Computed values

mBEEF predicts that TiFeNiAl (F-43m) (+3% biaxial strain in the (001) plane) has a density of states within about 0.2 eV of the Fermi energy of 0.371 states/eV per atom, an average Fermi velocity of 3.414 10⁵ m/s, a spin polarization near the Fermi level of 84.73 %, a maximum spin magnetic moment on a single atom of 1.189 μB, an E(ε) − E(0) of 16.92 meV per atom and a mean in-plane stress σ_∥ (positive = tensile) of 7.746 GPa.
r2SCAN meta-GGA predicts that tetragonal LaGa3Al (I4mm) has a density of states within about 0.2 eV of the Fermi energy of 0.331 states/eV per atom.
rev-vdW-DF2+SOC predicts that cubic CrGe (P2_13) (+1% biaxial strain in the (001) plane) has a density of states within about 0.2 eV of the Fermi energy of 1.006 states/eV per atom, a maximum spin magnetic moment on a single atom of 1.031 μB and a max. abs. orbital moment on a single atom of 0.005 μB.
HSE06 hybrid DFT predicts that tetragonal LaNiSiN (P4/nmm) has a density of states within about 0.2 eV of the Fermi energy of 0.364 states/eV per atom.
HSE06 hybrid DFT gives Pt4Pd3Si (I4/mmm) (+3.38% shear strain between [110] and [001]) a density of states within about 0.2 eV of the Fermi energy of 0.718 states/eV per atom, an E(ε) − E(0) of 3.714 meV per atom and a tangential stress of 2.381 GPa.
WC predicts that rhombohedral MnHfH6 (R-3m) has a density of states within about 0.2 eV of the Fermi energy of 0.281 states/eV per atom, a spin polarization near the Fermi level of -96.63 % and a maximum spin magnetic moment on a single atom of 1.109 μB.
HSE06 hybrid DFT gives rhombohedral Mg2Sc2Pt3 (R-3m) a density of states within about 0.2 eV of the Fermi energy of 0.463 states/eV per atom.
HSE06 hybrid DFT gives orthorhombic IrCu2 (Immm) a density of states within about 0.2 eV of the Fermi energy of 0.320 states/eV per atom and an average Fermi velocity of 8.739 10⁵ m/s.